1. thortveitite-type In2Ge2O7 (C2/m), +2.4% uniaxial strain along [001]: MACE-MPA-0+D3(BJ) (machine-learned potential) energy relative to the unstrained cell 3.063 meV/atom, uniaxial stress, positive in tension 3.150 GPa
2. rhombohedral NaAgClBr (R3m), -0.75% biaxial strain parallel to (0001): DFT-PBEsol energy relative to the unstrained cell 0.408 meV/atom, mean in-plane stress, positive in tension -0.326 GPa
3. tetragonal Ga2AlPAs2 (I-4m2), under uniaxial strain of +0.75% in the [100] direction: PET-OMAD-S+D3(BJ) (machine-learned potential) energy relative to the unstrained cell 0.396 meV/atom, uniaxial stress, positive in tension 0.791 GPa
4. rhombohedral Mn2SeTe (R-3m), +3.6% [11-20]/[1-100] shear strain: PET-OMat-S (machine-learned potential) energy relative to the unstrained cell 2.209 meV/atom, shear stress 0.926 GPa
5. orthorhombic BaSrTi2O6 (Amm2), +1% [100] uniaxial strain, lateral dimensions fixed: PET-MAD-S 1.6 (machine-learned potential) energy relative to the unstrained cell 1.122 meV/atom, uniaxial stress, positive in tension 2.837 GPa
6. Pd3As2Se2 (C2/m), +3.6% shear strain between [010] and [001]: MACE-MPA-0 (machine-learned potential) energy relative to the unstrained cell 0.830 meV/atom, shear stress 0.376 GPa
7. monoclinic In3AlSb3As (Pm), under uniaxial strain of +1.2% in the [010] direction: MACE-MPA-0 (machine-learned potential) energy relative to the unstrained cell 0.739 meV/atom, uniaxial stress, positive in tension 0.604 GPa
8. tetragonal Al2PSb (P-4m2), under uniaxial strain of +2.4% in the [100] direction: PBE+D3 energy relative to the unstrained cell 4.126 meV/atom, uniaxial stress, positive in tension 2.225 GPa
9. Heusler Ni2MnSn (Fm-3m), -1.5% biaxial strain parallel to (111): MACE-MPA-0 (machine-learned potential) energy relative to the unstrained cell 6.091 meV/atom, mean in-plane stress, positive in tension -4.746 GPa
10. monoclinic GeSi3 (Cm), under uniaxial strain of +2% in the [001] direction: GFN1-xTB (tight binding) energy relative to the unstrained cell 2.644 meV/atom, uniaxial stress, positive in tension 1.749 GPa
11. monoclinic Ta3VO10 (Pm), +1.5% biaxial strain parallel to (001): PET-MAD-S 1.6 (machine-learned potential) energy relative to the unstrained cell 4.460 meV/atom, mean in-plane stress, positive in tension 3.427 GPa
12. HfSnS4 (Cmmm), -1% biaxial strain in the (001) plane: DFT-PBE energy relative to the unstrained cell 1.793 meV/atom, mean in-plane stress, positive in tension -1.155 GPa
13. wurtzite ZnO (P63mc), under uniaxial strain of -0.75% in the [11-20] direction: DFT-PBEsol energy relative to the unstrained cell 0.215 meV/atom, uniaxial stress, positive in tension -0.859 GPa
14. orthorhombic W2MoGeSi5 (Fmm2), (001)-plane biaxial strain: +2.4%, cell clamped out of plane: DFT (LDA) energy relative to the unstrained cell 24.85 meV/atom, mean in-plane stress, positive in tension 11.86 GPa
15. tetragonal InGa3Al2N6 (P-4m2), -2.25% biaxial strain parallel to (110): DFT-PBE energy relative to the unstrained cell 9.533 meV/atom, mean in-plane stress, positive in tension -5.820 GPa
16. tetragonal MgZrOs2C4 (P4mm), -1% biaxial strain parallel to (110): CHGNet 0.3.0 (machine-learned potential) energy relative to the unstrained cell 2.200 meV/atom, mean in-plane stress, positive in tension -2.982 GPa
17. monoclinic Al4NPAs2 (Cm), -1.5% biaxial strain parallel to (001): DFT-r2SCAN energy relative to the unstrained cell 4.476 meV/atom, mean in-plane stress, positive in tension -2.561 GPa
18. tetragonal Ba2ZrSnO6 (P4/mmm), (001)-plane biaxial strain: +1%, cell clamped out of plane: rigid-ion Morse (force field) energy relative to the unstrained cell 3.589 meV/atom, mean in-plane stress, positive in tension 3.862 GPa
19. tetragonal In2GaSb3 (I-4m2), +3% biaxial strain parallel to (001): PET-OMat-S (machine-learned potential) energy relative to the unstrained cell 9.607 meV/atom, mean in-plane stress, positive in tension 1.505 GPa
20. orthorhombic Ni2InBi (Pmn21), under uniaxial strain of +1.2% in the [010] direction: PET-OMat-S (machine-learned potential) energy relative to the unstrained cell 0.445 meV/atom, uniaxial stress, positive in tension 0.633 GPa
21. tetragonal Sc2InN3 (I4/mmm), under uniaxial strain of +0.75% in the [110] direction: DFT-PBEsol energy relative to the unstrained cell 0.521 meV/atom, uniaxial stress, positive in tension 2.206 GPa
22. CuZn2ScSe4 (I-42m), -3% biaxial strain in the (001) plane, other dimensions held: DFT-PBE energy relative to the unstrained cell 19.42 meV/atom
23. cubic RbAgF3 (Pm-3m), under uniaxial strain of +0.5% in the [111] direction: SevenNet-0 (machine-learned potential) energy relative to the unstrained cell 0.034 meV/atom, uniaxial stress, positive in tension 0.120 GPa
24. CuPt-ordered In2PAs, -2% biaxial strain parallel to (0001): PET-OMat-S (machine-learned potential) energy relative to the unstrained cell 8.225 meV/atom, mean in-plane stress, positive in tension -2.428 GPa
25. monoclinic TaNbO5 (P2/m), +2.25% biaxial strain parallel to (001): MACE-MPA-0 (machine-learned potential) (remark: doubtful: it relaxed to a cell whose proportions differ from the given one's by over 8%) energy relative to the unstrained cell 3.842 meV/atom, mean in-plane stress, positive in tension 1.464 GPa
26. orthorhombic HfSnO4 (Cmmm), (001)-plane biaxial strain: +2.4%, cell clamped out of plane: DFT-PBE energy relative to the unstrained cell 16.68 meV/atom, mean in-plane stress, positive in tension 8.456 GPa
27. half-Heusler YNiBi, +3% biaxial strain parallel to (001): PET-OMAD-S (machine-learned potential) energy relative to the unstrained cell 22.28 meV/atom, mean in-plane stress, positive in tension 5.103 GPa
28. AlBN2 (P3m1), +1.2% uniaxial strain along [0001]: DFT-PBEsol energy relative to the unstrained cell 2.164 meV/atom, uniaxial stress, positive in tension 7.131 GPa
29. thiospinel CuIr2S4 (Fd-3m), -4.5% biaxial strain parallel to (001): PET-OMAD-S (machine-learned potential) energy relative to the unstrained cell 43.42 meV/atom, mean in-plane stress, positive in tension -9.670 GPa
30. tetragonal CrFeB2 (I41md), +2% [110] uniaxial strain, lateral dimensions fixed: SevenNet-l3i5 (machine-learned potential) energy relative to the unstrained cell 4.493 meV/atom, uniaxial stress, positive in tension 8.388 GPa
31. tetragonal NbW2Ge3Si3 (I4mm), -1% biaxial strain parallel to (100): DFT-r2SCAN (remark: doubtful) energy relative to the unstrained cell 3.316 meV/atom
32. trigonal SiGe (P3m1), under uniaxial strain of +1.2% in the [11-20] direction: PET-OMat-S (machine-learned potential) energy relative to the unstrained cell 1.195 meV/atom, uniaxial stress, positive in tension 1.494 GPa